DFT results

| crystal | space group | case | method | remark | result |
|---|---|---|---|---|---|
| amorphous Ga$_{2}$O$_{3}$ | - | H atom (nearest O at 0.988 and 2.83 Å; its O has Ga at 1.93 Å (which has 4 O), Ga at 1.94 Å (4 O)) at an O vacancy holding two H (charge +1; as one H on metal and a hydroxyl; the missing O was bonded to 3 Ga; nearest metals Ga at 1.9 Å, Ga at 1.9 Å, Ga at 2.5 Å, Ga at 3.3 Å and Ga at 3.5 Å) | HSE06 on r²SCAN geometries | not checked against measurements; a learned potential made the glass; this form is never the stable one in HSE06 | Fermi contact term of the ¹H hyperfine interaction -6.3 MHz; ¹H hyperfine interaction along the principal axis of weakest coupling -18.4 MHz; principal value of A(¹H) with the second-largest magnitude 22.1 MHz; ¹H hyperfine coupling tensor principal component (largest in magnitude) -22.6 MHz |
| N_O in amorphous In-Ga-Zn-O (In:Ga:Zn = 2:1:3) | - | O site with d(O–Ga) = 1.87 Å and d(O–Zn) = 1.97, 2.02, 2.20 Å in the defect-free cell | DD-PBE0 | a learned potential made the glass; not checked against measurements, and a related check on crystals missed; a single hole may be bound too weakly; one site in one model | effective U of the defect -0.03 eV |
| α-quartz silicon(IV) oxide | P3$_{2}$21 | gallium replacing silicon neighboring hydrogen in an interstitial position, spin magnetic moments of 1 and 0 μB in charge states +1 and 0, respectively | HSE06 | such values missed their lab check | effective phonon energy at charge +1, +1/0 configuration coordinate 33 meV; reorganisation energy λ for q = 0, starting at the q = +1 equilibrium geometry 1.40 eV; S$_{HR}$ in charge state 0, from the geometry of charge state +1 26; effective phonon energy at charge 0, +1/0 configuration coordinate 46 meV; free-to-bound emission linewidth at 0 K (electron capture in charge state +1) 0.71 eV |
| indium gallium zinc oxide | P2/m | gallium interstitial, Ga and Zn ordered in rows, charge +2, spin 1/2, about Cs symmetry, nucleus: O with 1 Zn at 2.04 Å and 3 In at 2.10 to 2.16 Å, 2.1 Å from the atom with the most spin, mean of 2 alike | DD-PBE0 on HSE06 geometries | this charge is never the stable one | isotropic hyperfine interaction with the oxygen-17 nucleus -74.4 MHz; anisotropic part b of the ¹⁷O hyperfine interaction (A∥ = a$_{iso}$ + 2b) -12.7 MHz; ∫(ρ↑ − ρ↓) dV over the atom's Voronoi cell 0.081 electrons |